{"compound": "orthorhombic Al2MnWO8", "space_group": "Cmmm, orthorhombic", "system": "point defect Ga_Al, 1/4 substitution", "method": "r2SCAN", "substitution energy [eV]": 3.12}
{"compound": "orthorhombic Ta3WIr4", "space_group": "Pmmm, orthorhombic", "system": "point defect Pd_Ir (next to 4 Ir, 6 Ta and 2 W), 1/16 substitution", "method": "MACE-MPA-0 (machine-learned potential)", "substitution energy [eV]": 0.52}
{"compound": "alpha-GeTe", "system": "point defect Pb_Ge, 1/27 substitution", "method": "AM05", "remark": "doubtful: it includes the strain energy of another functional's geometry", "substitution energy [eV]": -0.30}
{"compound": "rhombohedral TiMoC", "space_group": "R3m, rhombohedral", "system": "point defect N_C (site 2 of 2), 1/8 substitution", "method": "SevenNet-0 (machine-learned potential)", "substitution energy [eV]": -1.29}